DFT results

When WOCl4 adsorbed on a full inhibitor layer of butanethiol (bound by BuSH → C4H9S* + ½ H2; 5.6 per nm²), less one molecule per cell, on bare TiN(100) (1.78 nm² cell) is calculated with rev-vdW-DF2//r2SCAN+rVV10 (remark: not checked against measurements; it binds more strongly between the inhibitors; the adsorbed precursor is ionized, so this holds only at about one per cell; the reference layer relaxed to a lower form), the E_ads of the molecule (negative = bound) is -0.81 eV.

When tricarbonyl(trimethylenemethane)ruthenium adsorbed on (101) face of α-cristobalite (SiO2) bearing 4.9 NH2 groups per square nanometer (A = 1.63 nm² per cell) is calculated with rev-vdW-DF2//r2SCAN+rVV10 (remark: not checked against measurements; the slab has a lower form; the surface is metastable, as it has a lower form), the E_ads of the molecule (negative = bound) is -0.47 eV.

We ran optB88-vdW//r2SCAN+rVV10 on bis(2,4-dimethylpentadienyl)ruthenium adsorbed on a full inhibitor layer of aniline (bound by aniline → C6H6N* + ½ H2; 5.4 per nm²), less one molecule per cell, on bare Cu(111) (1.48 nm² cell) (remark: not checked against measurements) and found that its E_ads of the molecule (negative = bound) is -0.76 eV.

We ran optB88-vdW//r2SCAN+rVV10 on bis(ethylcyclopentadienyl)ruthenium adsorbed on hydroxylated monoclinic HfO2(-111), with 2.3 terminal OH and 2.3 bridging OH per nm² (1.31 nm² cell) (remark: not checked against measurements) and found that its E_ads of the molecule (negative = bound) is -1.16 eV.

When tetrakis(dimethylamido)hafnium adsorbed on a full inhibitor layer of pentanenitrile (bound by BuCN → C5H8N* + ½ H2; 2.7 per nm²) on bare W(110) (1.48 nm² cell) is calculated with rev-vdW-DF2//r2SCAN+rVV10 (remark: not checked against measurements), the E_ads of the molecule (negative = bound) is -0.77 eV.

We ran rev-vdW-DF2//r2SCAN+rVV10 on bis(ethylcyclopentadienyl)ruthenium adsorbed on a full inhibitor layer of aniline (bound by aniline → C6H6N* + ½ H2; 3.3 per nm²) on bare Ru(10-10) (0.92 nm² cell) (remark: not checked against measurements; crowded by its periodic images; its electronic state is in doubt; r2SCAN+rVV10's magnetism here may be an artefact) and found that its E_ads of the molecule (negative = bound) is -0.91 eV.

We ran HSE06-D3(BJ)//r2SCAN+rVV10 on (1,3-cyclohexadiene)(p-cymene)ruthenium adsorbed on hydroxylated (-111) surface of monoclinic ZrO2, with 4.5 bridging OH groups per nm² (A = 1.33 nm² per cell) (remark: not checked against measurements) and found that its E_ads of the molecule (negative = bound) is -1.48 eV.

When MoO2Br2 adsorbed on distorted cubic TaN(100), bare (A = 1.54 nm² per cell) is calculated with optB88-vdW//r2SCAN+rVV10 (remark: not checked against measurements; its electronic state is in doubt; the ideal slab's distortion is peculiar to this cell), the E_ads of the molecule (negative = bound) is -5.97 eV.

When tetrakis(dimethylamido)hafnium adsorbed on a full inhibitor layer of octylphosphonic acid (bound by OctPO3H2 + NH2* → PC8H18O3* + NH3; 4.3 per nm²) on amorphous Si3N4, surface groups: 4.3 NH2/nm² + 4.3 NH/nm² (A = 1.16 nm² per cell) is calculated with ωB97M-V//r2SCAN+rVV10 (remark: not checked against measurements; one patch of a glass that a learned potential made; the slab has a lower form), the E_ads of the molecule (negative = bound) is -0.73 eV.